First-principles data

Q: What does GW (G₀W₀@PBE) give for K3Cl2I [P-6m2, no. 187]?
A: The calculated band-gap energy is 5.66 eV.